DFT-PBEsol gives monoclinic Pt4CuSn [C2/m, no. 12] a Debye temperature derived from elastic moduli of 224.5 K. PET-OMat-S (machine-learned potential) gives CuInSbS4 [Imma] a Debye temperature derived from elastic moduli of 278.6 K. PET-OMAD-S (machine-learned potential) predicts that AgPdZnSi2 [C2] has a Debye temperature derived from elastic moduli of 274.5 K. DFT-r2SCAN gives orthorhombic IrAlO4 [Cmmm, no. 65] a Debye temperature derived from elastic moduli of 617.3 K. PET-OMAD-S+D3(BJ) (machine-learned potential) predicts that orthorhombic Al3As2Sb [Pmn21, no. 31] has a Debye temperature derived from elastic moduli of 323.5 K. MACE-MPA-0 (machine-learned potential) predicts that Ba2SrTiAl2O9 [P-3m1] has a Debye temperature derived from elastic moduli of 547.2 K. DFT-PBEsol predicts that monoclinic ordered CdSiP0.5As1.5 [C2, no. 5] has a Debye temperature derived from elastic moduli of 311.5 K. DFT-PBEsol predicts that Sc2ZrO [Cmmm] has a Debye temperature derived from elastic moduli of 422.6 K. DFT-r2SCAN predicts that Na2CdGeO4 [I-4] has a Debye temperature derived from elastic moduli of 309.3 K. DFT-PBEsol predicts that tetragonal ordered ZrSi0.5Ge0.5O4 [I-4m2, no. 119] has a Debye temperature derived from elastic moduli of 633.3 K. DFT-PBEsol predicts that monoclinic RbLiCuAs [P21/m, no. 11] has a Debye temperature derived from elastic moduli of 198.4 K. PET-OMat-S (machine-learned potential) gives Ga2Al3AsSb4 [Cm] a Debye temperature derived from elastic moduli of 277.8 K. EAM (force field) gives orthorhombic Pd3Au2Mg [Cmmm, no. 65] (remark: doubtful: it relaxed to a cell whose proportions differ from the given one's by over 8%) a Debye temperature derived from elastic moduli of 215.3 K. DFT-PBEsol gives Pt2Au3Ag2 [C2/m] a Debye temperature derived from elastic moduli of 211.1 K. SG4 gives monoclinic AuAlSeS [Cm, no. 8] a Debye temperature derived from elastic moduli of 230.1 K. DFT-PBEsol gives Ni8Sn2Sb [Immm] a Debye temperature derived from elastic moduli of 356.3 K.